DFT results

* VGe2As, sheet, -0.5% biaxial strain in its plane: r2SCAN+rVV10 WF 4.61 eV
* Hf2Se3Te, sheet: PBE+SOC WF 4.89 eV